Task: estimate the MACE-MPA-0 (machine-learned potential) result for Ir3Si2 in P-3m1, no. 164.
Answer: formation energy -0.59 eV/atom

Q: What does DFT (PBEsol) give for TiAgPtAl in I-4m2?
A: The formation energy is -0.60 eV/atom.

Q: What does DFT (PBEsol) give for Rh8Ge in I4/mmm, no. 139?
A: The formation energy is -0.07 eV/atom.

Task: estimate the BEEF-vdW result for HfTi2Ta2N5 in R-3m, no. 166.
Answer: formation energy -1.31 eV/atom

Task: estimate the r2SCAN meta-GGA result for Ba2AuP in R3m, no. 160.
Answer: formation energy -1.03 eV/atom

Q: What does vdW-DF-C09 give for Zr3PtS6Se2 in P3m1, no. 156 (remark: doubtful: it includes the strain energy of another functional's geometry)?
A: The formation energy is -1.43 eV/atom.

Q: What does DFT (PBEsol) give for Al5As4Sb in I-4?
A: The formation energy is -0.36 eV/atom.

Q: What does DFT-LDA give for TaZrTi2O8 in P422 (remark: doubtful: it includes the strain energy of another functional's geometry)?
A: The formation energy is -3.37 eV/atom.